| Compound | Space group | System | Theory | Remark | net spin moment [μB/atom] |
|---|---|---|---|---|---|
| MnFeSe₂ | P4̄m2, tetragonal | cell parameters taken from MnFeS₂ | vdW-DF-cx | doubtful | 0.37 |